Calculated properties

r2SCAN on HSE06 geometries run on wurtzite ZnO, tin dopant on a zinc site, charge +1, spin 1/2, about C3v symmetry, nucleus: Zn with 4 O at 1.95 to 2.04 Å, 3.31 Å from the atom with the most spin, mean of 3 alike (remark: probably depends on the cell's size) finished: quadrupole coupling eQVzz/h of ⁶⁷Zn = 14.7 MHz, net spin on the atom (in its Voronoi cell) = 0.009 electrons
r2SCAN on HSE06 geometries run on indium gallium zinc oxide (InGaZnO₄) [P2/m], vanadium dopant on a gallium site, Ga and Zn ordered in rows, charge +1, spin 1/2, about Cs symmetry, nucleus: Zn with 4 O at 1.96 to 2.02 Å, 3.25 Å from the atom with the most spin, mean of 2 alike finished: quadrupole coupling eQVzz/h of ⁶⁷Zn = -7.54 MHz, net spin on the atom (in its Voronoi cell) = 0.003 electrons